First-principles data

LDA run on orthorhombic PbSe (lead(II) selenide) (space group #63), nanosheet, 4 monolayers finished: calculated energy band gap = 0.81 eV; vs measured: bulk PbSe (phase not stated): band gap 0.26 eV (298 K, direct, at L, optical absorption)
GGA-PBEsol run on theta-Al2O3 (space group C2/m), (001) surface, 16.4 Å film finished: valence band maximum below the vacuum level = 6.65 eV